Calculated properties

Task: estimate the r²SCAN result for the Y_Zr-Ta_Zr associate in baddeleyite (ZrO2).
Answer: (0/-1) CTL above the VBM 4.04 eV

Task: estimate the DD-RSH-CAM result for the F_O defect in Bi2O6S [C2/c, #15] (site 8f at 0.25 0.47 0.62).
Answer: (+1/-1) CTL above the VBM 3.96 eV and (+1/-1) CTL below the CBM 0.85 eV

Task: estimate the HSE06 result for the Mg_Sc defect in Sc2Se2S [C2/m, #12] (site 2d at 0 0.5 0.5).
Answer: (0/-1) CTL above the VBM 0.01 eV and (0/-1) CTL below the CBM 1.52 eV

Task: estimate the HSE06 result for interstitial H in CuScSb2S5 [Cmc21].
Answer: (+1/-1) CTL above the VBM 1.01 eV and (+1/-1) CTL below the CBM 0.56 eV

Q: What does HSE06 give for interstitial Bi in BiScS3 [P21/m] (remark: further charges may be stable)?
A: The (+3/+2) CTL above the VBM is 1.68 eV, the (+3/+2) CTL below the CBM is 0.13 eV, the (+2/+1) CTL above the VBM is 1.76 eV, the (+2/+1) CTL below the CBM is 0.06 eV, the (+1/0) CTL above the VBM is 1.80 eV and the (+1/0) CTL below the CBM is 0.01 eV.

Q: What does HSE06 give for interstitial Se in GeSeS [P21/c]?
A: The (+2/+1) CTL above the VBM is 0.07 eV, the (+2/+1) CTL below the CBM is 2.54 eV, the (+1/0) CTL above the VBM is 0.41 eV and the (+1/0) CTL below the CBM is 2.20 eV.

Q: What does HSE06 give for the V_Ca-O_F associate in CaF2 [Fm-3m, #225] (remark: O_F–v_Ca(+1) can rearrange into a lower defect; the host may rearrange around O_F–v_Ca(+1); the host may rearrange around O_F–v_Ca(-1); O_F–v_Ca can rearrange into a lower defect)?
A: The (+1/-1) CTL above the VBM is 2.35 eV and the (+1/-1) CTL below the CBM is 7.10 eV.

Q: What does r²SCAN with HSE06 band edges give for the H_i defect in hexagonal Dy2O3 (remark: 4f levels left out)?
A: The (+1/-1) CTL above the VBM is 3.35 eV and the (+1/-1) CTL below the CBM is 2.40 eV.

Q: What does DD-RSH-CAM give for the Li_Zn defect in ZnBeGe2As4 [I-4, #82]?
A: The (0/-1) CTL above the VBM is 0.03 eV and the (0/-1) CTL below the CBM is 1.31 eV.

Task: estimate the r²SCAN+rVV10 with HSE06 band edges result for the V_Zn defect in ordered Mg0.5Zn0.5Te [P-4m2, #115] (remark: further charges may be stable).
Answer: (-1/-2) CTL above the VBM 1.15 eV and (-1/-2) CTL below the CBM 1.40 eV

Task: estimate the r²SCAN with HSE06 band edges result for the Cr_Cu defect in Cu3PSe4 [I-42m, #121] (site 4d at 0 0.5 0.25).
Answer: (+1/0) CTL above the VBM 0.65 eV and (+1/0) CTL below the CBM 0.30 eV

Q: What does HSE06 give for the Nd_Mo defect in MoNdO4Br [P-1, #2] (site 2i at 0.27 0.59 0.63) (remark: 4f levels left out)?
A: The (-1/-3) CTL above the VBM is 1.56 eV and the (-1/-3) CTL below the CBM is 1.50 eV.